[r²SCAN] Mg4As2S in P3m1, No. 156, P3m1 ordering, 25% unlike pairs (remark: doubtful: it includes the strain energy of another functional's geometry): energy relative to the P-6m2 order with 100% unlike pairs = 121.0 meV/atom